| formula | space group | functional | excess enthalpy over a mechanical mixture of P3m1 GaAlN<sub>2</sub> and P3m1 InAlN<sub>2</sub> [meV/atom] |
|---|---|---|---|
| InGa<sub>2</sub>Al<sub>3</sub>N<sub>6</sub> | P31m, No. 157 | PBE+D3 | -7.610 |